Computed values

Q: What does r2SCAN meta-GGA give for monoclinic Sr₄GeTeI₂ in No. 10?
A: The shortest distance from I to its first shell of neighbours is 3.503 Å and the longest distance from I to its first shell of neighbours is 3.774 Å.

Q: What does HSE06+D3 give for monoclinic GeIBr₂ in No. 12?
A: The shortest distance from I to its first shell of neighbours is 2.493 Å and the longest distance from I to its first shell of neighbours is 2.493 Å.